crystal; case; theory; remark; initial-state chemical shift of the O 1s binding energy from its mean in the defect-free film [eV]; O 1s BE shift (initial state only, same atom, defective minus pristine) [eV]
amorphous In-Ga-Zn oxide (In:Ga:Zn = 2:3:1); "O atom (bonded to 1 In and 2 Ga; to 2 In and 2 Ga without the defect; 3.19 Å from the defect) at an O vacancy (charge +2; the missing O was bonded to 3 In; nearest metals In at 2.2 Å, In at 2.4 Å, In at 2.7 Å, Ga at 2.8 Å and Zn at 3.3 Å)"; DFT-r2SCAN; "not checked against measurements; a learned potential made the glass; without the cell's charged background, about 0.2 eV higher per unit of positive charge; with the core hole its sign may differ"; 0.25; -0.34
amorphous Ga-Zn mixed oxide with a molar Ga-to-Zn ratio of 1:2; "O atom (bonded to 4 Zn; 2.93 Å from the defect) at interstitial H (charge -1; as H on metal; nearest metals Zn at 1.6 Å, Zn at 1.6 Å, Ga at 3.0 Å, Zn at 3.5 Å and Zn at 3.6 Å)"; DFT-r2SCAN; "not checked against measurements; a learned potential made the glass; usually not the lowest form at this charge; includes a lasting rearrangement of the glass; without the cell's charged background, about 0.2 eV higher per unit of positive charge; with the core hole its sign may differ"; -0.10; 0.20